compound  symmetry  case  functional  remark  substitution energy E_sub [eV]
monoclinic W-Mo-Pt compound W2Mo7Pt3  Pm, No. 6  tantalum-for-tungsten substitution (site 2 of 2), 1 in 4  PBEsol  -  -0.4
NbWS4  R3m  Se substituting for S (site 3 of 8), 1 in 24  PET-OMat-S (machine-learned potential)  doubtful: it includes the strain energy of another functional's geometry  0.3
LuVO4  C2/c  Ru substituting for Lu, 1 in 4  vdW-DF-cx  doubtful: it includes the strain energy of another functional's geometry  9.7
monoclinic ordered GeS0.375Te0.625  Pm, No. 6  selenium-for-tellurium substitution (site 1 of 5), 1 in 10  PBEsol  doubtful  -0.3